When the reaction O-H* + Ru(EtCp)2 → O-Ru(EtCp)* + EtCpH (Ru(EtCp)2 = bis(ethylcyclopentadienyl)ruthenium) at a full inhibitor layer of HCOOH (bound by HCOOH + OH* → CHO2* + H2O; 4.1 per nm²), less one molecule per cell, on amorphous SiO₂ with 4.1 OH/nm² (1.45 nm² cell) is calculated with ωB97M-V//r2SCAN+rVV10 (remark: not checked against measurements; from a constrained structure, not a true saddle; one patch of a glass that a learned potential made; the slab has a lower form), the transition-state energy (relative to the separated reactants) is 2.23 eV and the activation barrier (from the adsorbed state) is 3.19 eV. When the reaction HfCp2Me2 → Hf(C5H5)2Me* + Me* (HfCp2Me2 = bis(cyclopentadienyl)dimethylhafnium) at a full inhibitor layer of trimethoxy(propyl)silane (bound by Si(nPr)(OMe)3 → SiC5H13O2* + CH2O* + ½ H2; 2.0 per nm²), less one molecule per cell, on bare W(110) surface (1.48 nm² cell) is calculated with optB88-vdW//r2SCAN+rVV10 (remark: not checked against measurements; from a constrained structure, not a true saddle; the reference layer relaxed to a lower form; the true top may be higher), the transition-state energy (relative to the separated reactants) is -0.32 eV, the activation barrier (from the adsorbed state) is 1.24 eV and the shift of the transition-state energy by the inhibitor (inhibited less uninhibited surface, each at its best site) is 1.24 eV. We ran optB88-vdW//r2SCAN+rVV10 on the reaction [C2H5O]* + Ru(EtCp)2 → EtCp* + [C2H5O]Ru(EtCp) (Ru(EtCp)2 = bis(ethylcyclopentadienyl)ruthenium) at a full inhibitor layer of ethanol (bound by EtOH + OH* → C2H5O* + H2O; 5.6 per nm²) on model native oxide of Cu: Cu₂O(100), bridging OH coverage 5.6 per nm² (1.43 nm² cell) (remark: not checked against measurements; from a constrained structure, not a true saddle) and found that its transition-state energy (relative to the separated reactants) is 5.01 eV and its activation barrier (from the adsorbed state) is 5.79 eV. We ran rev-vdW-DF2//r2SCAN+rVV10 on the reaction MoCl5 → MoCl4* + Cl* at a full inhibitor layer of methanethiol (bound by MeSH + OH* → CH3S* + H2O; 4.5 per nm²) on amorphous Al2O3 with 7.2 OH per nm² (1.11 nm² cell) (remark: not checked against measurements; from a constrained structure, not a true saddle; one patch of a glass that a learned potential made; the slab has a lower form) and found that its transition-state energy (relative to the separated reactants) is 0.68 eV, its activation barrier (from the adsorbed state) is 2.10 eV and its shift of the transition-state energy by the inhibitor (inhibited less uninhibited surface, each at its best site) is 2.10 eV.